{"compound": "Ag3SiTe4", "space_group": "Pmn21", "system": "(110) surface, 11.3 Å film", "method": "LDA", "vacuum work function [eV]": 5.19}